Computed values

SCAN+rVV10 predicts that Pt2CuIn (I4/mmm, no. 139) has a near-Fermi-level density of states (DOS, window half-width ≈ 0.2 eV) of 0.263 states/eV per atom and an average vF of 10.31 10⁵ m/s. optB88-vdW gives ordered CaSnAs0.5P0.5 (P4mm, no. 99) a near-Fermi-level density of states (DOS, window half-width ≈ 0.2 eV) of 0.243 states/eV per atom. PBEsol+SOC gives rhombohedral Sb (R-3m, no. 166) (+1% biaxial strain in the (11-20) plane, other dimensions held) (remark: doubtful: the k-mesh, or the interpolation on it, may be too coarse) a near-Fermi-level density of states (DOS, window half-width ≈ 0.2 eV) of 0.064 states/eV per atom. GGA-PBEsol predicts that MgSc2Ni (P4/mmm, no. 123) has a near-Fermi-level density of states (DOS, window half-width ≈ 0.2 eV) of 0.768 states/eV per atom, an average vF of 3.350 10⁵ m/s, a polycrystalline shear modulus in the Voigt-Reuss-Hill approximation of 30.62 GPa, a Hill-averaged Young's modulus of 79.39 GPa, an elastic tensor component C11 of 135.3 GPa and an elastic tensor component C12 of 40.45 GPa.